Simulation summary

1. PtSeTe(010) (C2/m), d_slab = 9.9 Å: PBEsol work function 5.02 eV
2. Ca3Ag2Zn7 (R-3m): LDA (remark: doubtful: it includes the strain energy of another functional's geometry) heat of formation -0.26 eV per atom
3. Mo2Ru3Ni3 (P-6m2), Pt-on-Ru substitution, 1 out of 9: LDA (remark: doubtful: it includes the strain energy of another functional's geometry) energy of substitution -0.62 eV
4. Ru3Ir2NiAl2, (110)-cut slab, ~8 Å thick, indexed on the ordered crystal's axes, outermost Al replaced by Cu: HSE03 electronic density of states near the Fermi level (within about 0.2 eV) 0.740 states/eV per atom
5. VPd9Al2 (P4/mmm), Co substituting for Pd (site 1 of 4), 1 in 36: MACE-MPA-0 (machine-learned potential) energy of substitution 0.45 eV
6. Sr2Cu4GeP3 (P-4m2), neutral P vacancy (5-fold site), 40-atom supercell: r2SCAN+SOC electronic density of states near the Fermi level (within about 0.4 eV) 0.273 states/eV per atom
7. Co2Pd3Mn4 (C2/m): TM electronic density of states near the Fermi level (within about 0.4 eV) 1.063 states/eV per atom, spin polarization near EF 21.52 %, maximum spin magnetic moment on a single atom 3.460 μB
8. β-Co(110), d_slab = 6.1 Å: PBEsol theoretical energy gap 0.00 eV [lab value: bulk Co (A1, Fm-3m): band gap = 0 eV (metallic, no gap)]
9. HgI2 (I41/amd), sheet, 2 layers: r2SCAN+rVV10 EA 4.55 eV
10. TaNb4C5 (R-3m), neutral C vacancy (site 1 of 3), 40-atom cell: r2SCAN+SOC electronic density of states near the Fermi level (within about 0.4 eV) 0.362 states/eV per atom
11. Pd4Te(100) (Fdd2), d_slab = 9.6 Å: r²SCAN electronic density of states near the Fermi level (within about 0.2 eV) 0.709 states/eV per atom
12. YPd6Ga4 (P-6m2), neutral Y antisite on the Pd site (4-fold site), 33 atoms per supercell, pure elements as reference: PET-MAD-S 1.6 (machine-learned potential) formation enthalpy 1.72 eV